According to ωB97M-V//ωB97X-D3(BJ), the gas-phase ion-pair formation e⁻ + PH(NH2) → PH⁺ + NH2⁻ + e⁻ (remark: not checked against measurements; a structure keeps a stray imaginary mode) has a thermochemical threshold energy at 0 K of 12.68 eV.
At the r2SCAN-D4//PBE0-D3(BJ) level, the gas-phase reaction Ir(Me-amd)(chd) + NH3 → Ir(NH2)(chd) + HMe-amd (Me-amd: N,N'-dimethylacetamidinato, chd: 1,3-cyclohexadiene) (remark: not checked against measurements) shows a reaction enthalpy at 298 K of 77.8 kJ/mol.